Q: What does HSE06 on r²SCAN geometries give for an O atom (bonded to 1 In, 1 Ga and 1 Zn; 1.73 Å from the defect) at interstitial H (charge +1; as a hydroxyl; nearest metals Ga at 2.3 Å, In at 2.6 Å, Ga at 2.6 Å, Zn at 2.7 Å and Ga at 2.9 Å) in amorphous InGaZnO4 (remark: such values missed their lab check; a learned potential made the glass; the sign means little, as η is near 1)?
A: The NQCC C_Q for ¹⁷O is 4.16 MHz.